DFT results

Mg₂STe in P3m1, No. 156, -3% axial strain along [0001] at fixed cross-section
functional: PBEsol
strain-induced change in total energy: 5.128 meV per atom
uniaxial stress (+ tensile, − compressive): -1.976 GPa

In₂GaAsBi₂ in I4̄m2, No. 119
functional: HSE06
cell volume per atom: 32.8 Å³ per atom

zircon-type LuVO4 in I41/amd, +0.8% biaxial strain in the (001) plane
functional: OFR2
calculated lowest direct band-gap energy E_dir: 3.112 eV
expt.: unstrained LuVO4 (I41/amd): band gap = 3.8 eV (single crystal)

Hg₂Cd₂MgSe₅ in I4̄m2, No. 119
functional: vdW-DF
formation enthalpy: -0.66 eV per atom

HgMgLiSb in F4̄3m, No. 216
functional: HSE06
formation enthalpy: -0.40 eV per atom

Ga4SeS5 in Cm
functional: r²SCAN+D3(BJ)
formation enthalpy: -0.78 eV per atom

Fe3Ir in Pm-3n
functional: HSE06
density of states within about 0.2 eV of the Fermi energy: 0.471 states/eV per atom
spin polarization ratio near the Fermi energy: -54.90 %
largest on-site spin moment: 3.297 Bohr magnetons

Al₅CoMo in P4/mmm, No. 123
functional: PET-OMat-S (machine-learned potential)
isotropic shear modulus μ (Hill approximation): 66.64 GPa
Hill Young's modulus E_H: 171.4 GPa
elastic stiffness constant C11: 193.3 GPa
elastic stiffness constant C12: 98.81 GPa
elastic stiffness constant C13: 99.97 GPa
elastic stiffness constant C33: 220.2 GPa

SnGe₃Si₆ in I4̄m2, No. 119, -3% uniaxial strain parallel to [110]
functional: PBEsol
strain-induced change in total energy: 6.178 meV per atom
uniaxial stress (+ tensile, − compressive): -2.905 GPa

GaAl5P5As in Cm, -1% biaxial strain in the (001) plane
functional: SCAN+rVV10
calculated E_g: 1.62 eV

Cd₄Sb₃AsBr₄ in Cm, No. 8
functional: HSE06+D3(BJ)
calculated E_g: 0.89 eV

CoSnSi in F-43m, on the lattice of CoAlSi
functional: r2SCAN
magnetic moment: 0.00 μB/atom

HgCs₂Rb₂P₂ in R3̄m, No. 166
functional: PET-MAD-S 1.6+D3(BJ) (machine-learned potential)
cell volume per atom: 41.2 Å³ per atom

NaHS in P2₁/m, No. 11
functional: HSE06
cell volume per atom: 17.3 Å³ per atom

Al₂IrY in Cmcm, No. 63
functional: PET-OMat-S (machine-learned potential)
lowest ω_opt(Γ) (< 0 if imaginary): 90.03 1/cm

GaIn₂Ag in Cm, No. 8
functional: BEEF-vdW
calculated E_g: 0.00 eV

SrS3 in Aea2
functional: HSE06
lowest ω_opt(Γ) (< 0 if imaginary): 10.96 1/cm

PtFe₅ in Cmmm, No. 65
functional: PBEsol
magnetic moment: 2.27 μB/atom

YInSc₃N₅ in Imm2, No. 44
functional: PBEsol
lowest ω_opt(Γ) (< 0 if imaginary): 101.1 1/cm

NiIrSc₂ in Cmmm, No. 65
functional: optB88-vdW
density of states within about 0.4 eV of the Fermi energy: 0.564 states/eV per atom

4H-ZnS, +3.6% (0001) biaxial strain
functional: LDA
calculated lowest direct band-gap energy E_dir: 1.655 eV
expt.: unstrained ZnS (4H, P63mc): band gap = 3.85 eV

Cd3Se2Te in P3m1
functional: HSE06
calculated lowest direct band-gap energy E_dir: 0.960 eV

Al₄GeO₈ in C2/m, No. 12
functional: SevenNet-l3i5 (machine-learned potential)
Debye temperature from elastic constants: 751.1 K

Nb₅TaZr₂O₁₂ in P1, No. 1
functional: PBEsol
remark: without LO-TO splitting
highest optical phonon frequency at Γ: 763 1/cm